crystal; case; theory; surface energy σ [J/m^2]
Na3As-type Na3P; (0001) surface plane, outermost layer Na, subsurface NaP; r2SCAN; 0.37